Calculated properties

CsScGeSe4 (I-4) (gap: G0W0, wavelength: 589, thickness: 500) was studied in r2SCAN meta-GGA, where its theoretical Kane energy parameter of the lowest vertical band-to-band transition equals 0.05 eV. Sc2IrO5 (R-3m) was studied in r2SCAN meta-GGA, where its heat of formation equals -2.5 eV per atom. ZrNiCu2 (Pnma) was studied in r2SCAN meta-GGA, where its heat of formation equals -0.1 eV per atom. Within r2SCAN meta-GGA, Ba2Ca3O5 (P2_1/m) is found to have an atomic volume of 16 Å3/atom.